crystal	case	functional	remark	ΔΔE_ads vs. clean surface (positive = weaker binding) [eV]
CH3O(ad) on a Rh(111) slab preloaded with 1.9 C5H4Et groups per nm²	in-plane cell area 1.57 nm²	RPBE//rev-vdW-DF2	the same calculation in rev-vdW-DF2 missed its lab check on clean surfaces; the clean surface's cell may differ in width	0.36
CO-precovered Mo(110) (9.1 CO per nm²) with adsorbed Mo(CH2CHCHCH2)3	in-plane cell area 1.75 nm²	rev-vdW-DF2	this method missed its lab check on clean surfaces; the program warned about an electronic state; includes a transfer of charge that depends on the cell, and is probably overstated; an adsorbed state may be short-lived; it binds differently on the clean surface	5.58
CHOH adsorbed on Ru(10-15) in the presence of 1.8 preadsorbed ethylbenzene molecules per nm²	1.69 nm² cell, PhEt: ethylbenzene	r2SCAN+rVV10//rev-vdW-DF2	the same calculation in rev-vdW-DF2 missed its lab check on clean surfaces; the clean surface's cell may differ in width	0.05
CH3CH2I(ad) on an Ir(111) slab preloaded with 1.9 C5H4Et groups per nm²	in-plane cell area 1.61 nm²	r2SCAN+rVV10//rev-vdW-DF2	the same calculation in rev-vdW-DF2 missed its lab check on clean surfaces; the clean surface's cell may differ in width	0.34
SiH3Cl adsorbed on silicon-terminated CoSi2(111) with a precoverage of 3.4 ethylcyclopentadienyl per nm²	in-plane cell area 1.49 nm²	optB88-vdW//rev-vdW-DF2	the same calculation in rev-vdW-DF2 missed its lab check on clean surfaces; the layer has a lower arrangement that the search missed; the clean surface's cell may differ in width	-0.09
SiCl4 adsorbate on Co/Si-terminated CoSi(100) with a preadsorbed Me-amd density of 3.2 nm⁻²	1.56 nm² cell, Me-amd: N,N'-dimethylacetamidinate	rev-vdW-DF2	this method missed its lab check on clean surfaces; the layer has a lower arrangement that the search missed; the clean surface's cell may differ in width; it binds differently on the clean surface	0.16